First-principles data

PET-MAD-S 1.6 (machine-learned potential) run on V3Te4 [P63/m] finished: Hill shear modulus = 30.76 GPa, VRH Young's modulus = 76.92 GPa, elastic constant C11 = 73.88 GPa, elastic constant C12 = 31.35 GPa, elastic constant C13 = 38.75 GPa, elastic constant C33 = 106.4 GPa